Simulation summary

With PBE0-D3(BJ)/SMD//B3LYP-D4 with 12 explicit outer waters, we obtain for the aqueous equilibrium [Cr(H2O)6]³⁺ + HO2⁻ ⇌ [Cr(HO2)(H2O)5]²⁺ + H2O (ligand, in any protonation state: peroxide) (remark: the same calculation in ωB97M-V/SMD missed its lab check; the method's mean absolute error on like measurements is 2.2 log units) a log10 of the association constant at 25 °C of 7.7.
Calculations on the aqueous equilibrium [Ru(H2O)6]²⁺ + C2H4NO2⁻ ⇌ [Ru(C2H4NO2)(H2O)4]⁺ + 2 H2O (ligand, in any protonation state: glycinate) with LC-ωPBE-D3(BJ)/SMD//B3LYP-D4 with no outer waters (remark: the same calculation in ωB97M-V/SMD missed its lab check; the method's mean absolute error on like measurements is 8.8 log units) yield a log10 of the association constant at 25 °C of 20.3.
Calculations on [Ru(NH₃)₃(H₂O)₃]^3+ + NH₃ <=> [Ru(NH₃)₄(H₂O)₂]^3+ + H₂O (aqueous) with PBE0-D3(BJ)/SMD//B3LYP-D4 with 12 explicit outer waters (remark: the same calculation in ωB97M-V/SMD missed its lab check; the method's mean absolute error on like measurements is 2.2 log units) yield a log10 of the association constant at 25 °C of 8.6.
Calculations on Cl⁻ binding to [Rh(H₂O)₆]³⁺ in water to give [RhCl(H₂O)₅]²⁺ and H₂O with r2SCAN-D4/SMD//B3LYP-D4 with no outer waters (remark: the same calculation in ωB97M-V/SMD missed its lab check; the method's mean absolute error on like measurements is 8.8 log units) yield a log10 of the association constant at 25 °C of 17.7.